Calculated properties

optB88-vdW//rev-vdW-DF2 predicts that the reaction Ti(N(CH3)2)3Cp(g) + Si2H6(g) → TiSi2(s) + CpH(g) + 3 CH3NCH2(g) + 4 H2(g) (remark: this method missed its lab check, putting depositions too far uphill) has a reaction energy without zero-point or thermal corrections of 4.25 eV, a ΔG_rxn (200 °C, each gas at 1 bar) of -0.15 eV, a ΔG_rxn (300 °C, each gas at 1 bar) of -0.94 eV and a ΔG_rxn (400 °C, each gas at 1 bar) of -1.74 eV. RPBE//rev-vdW-DF2 predicts that the reaction 5 MoCl4(g) + 29/3 SiH3CH3(g) → Mo5Si3(s) + 20/3 SiHCl3(g) + 67/6 H2(g) + 29/3 CH3(g) (remark: this method missed its lab check, putting depositions too far uphill) has a reaction energy without zero-point or thermal corrections of 5.91 eV, a ΔG_rxn (200 °C, each gas at 1 bar) of -2.19 eV, a ΔG_rxn (300 °C, each gas at 1 bar) of -3.60 eV and a ΔG_rxn (400 °C, each gas at 1 bar) of -5.03 eV. RPBE//rev-vdW-DF2 gives the reaction Co(acac)2(g) + 5/3 (CH3)2NNH2(g) → Co(s) + 5/3 CH3NCH2(g) + 5/3 HCN(g) + 4 CO(g) + 13/3 CH4(g) (acac: acetylacetonate) (remark: this method missed its lab check, putting depositions too far uphill) a reaction energy without zero-point or thermal corrections of 2.16 eV, a ΔG_rxn (200 °C, each gas at 1 bar) of -5.36 eV, a ΔG_rxn (300 °C, each gas at 1 bar) of -6.74 eV and a ΔG_rxn (400 °C, each gas at 1 bar) of -8.11 eV. optB88-vdW//rev-vdW-DF2 gives the reaction W(C6H6)2(g) + 18 CH3CH2OH(g) → W(s) + 18 CH3CHO(g) + 12 CH4(g) (remark: this method missed its lab check, putting depositions too far uphill) a reaction energy without zero-point or thermal corrections of -0.04 eV, a ΔG_rxn (200 °C, each gas at 1 bar) of -10.44 eV, a ΔG_rxn (300 °C, each gas at 1 bar) of -12.18 eV and a ΔG_rxn (400 °C, each gas at 1 bar) of -13.92 eV.